Computed values

At the GGA-PBE level, NiPd2PtSi4 (Pm, #6) (remark: doubtful: it includes the strain energy of another functional's geometry) shows a formation enthalpy of -0.53 eV per atom.
According to r2SCAN+rVV10, Y2TaNbO8 (Immm) (remark: doubtful: it includes the strain energy of another functional's geometry) has a formation enthalpy of -3.39 eV per atom.
According to PBE+U, Cs5Fe2MnO6 (I-42d) has a formation enthalpy of -1.54 eV per atom.
At the r²SCAN level, NiAs-type NiTe (P63/mmc) shows a formation enthalpy of -0.17 eV per atom. Experimentally, it has a formation enthalpy of -8.52 kcal/mol (NiAs type, 298 K).
At the GGA-PBEsol level, CoRh (R-3m, #166) shows a formation enthalpy of 0.09 eV per atom.
At the WC level, HfN3Ta2 (P-3m1, #164) (remark: doubtful: it includes the strain energy of another functional's geometry) shows a formation enthalpy of -1.31 eV per atom.
According to GGA-PBEsol, NbCo6Ge6 (P6/mmm) has a formation enthalpy of -0.33 eV per atom.
According to r²SCAN, I8SnSr3 (P3m1, #156) (remark: doubtful: it includes the strain energy of another functional's geometry) has a formation enthalpy of -1.75 eV per atom.
According to SevenNet-l3i5+D3(BJ) (machine-learned potential), GeMg2O6Ti (Cc, #9) has a formation enthalpy of -2.55 eV per atom.
At the PET-OMAD-S (machine-learned potential) level, Hg2Sr3 (P4/mbm, #127) shows a formation enthalpy of -0.47 eV per atom.
At the PET-OMat-S (machine-learned potential) level, AuAg (P-6m2) shows a formation enthalpy of -0.05 eV per atom. Experimentally, Ag0.5Au0.5 (alloy, Fm-3m) has a formation enthalpy of -0.95 kcal/mol (solid solution).
At the LDA level, Al3GaO6 (Pm, #6) (remark: doubtful: it includes the strain energy of another functional's geometry) shows a formation enthalpy of -2.92 eV per atom.